Q: What does DFT (r2SCAN) give for an O atom (bonded to 1 In, 1 Ga and 1 Zn; 2.16 Å from the defect) at an O vacancy holding one H (charge +1; as H on metal; the missing O was bonded to 2 In and 1 Ga; nearest metals Ga at 1.7 Å, In at 2.1 Å, Zn at 3.3 Å, In at 3.4 Å and In at 3.6 Å) in low-density a-InGaZnO4 model with ρ = 4.75 g·cm⁻³ (remark: not checked against measurements; a learned potential made the glass; includes a lasting rearrangement of the glass; without the cell's charged background, about 0.2 eV higher per unit of positive charge; with the core hole its sign may differ)?
A: The initial-state O 1s binding-energy shift (relative to its element's mean in the defect-free film) is -0.04 eV and the initial-state O 1s binding-energy shift (relative to the same atom without the defect) is -0.11 eV.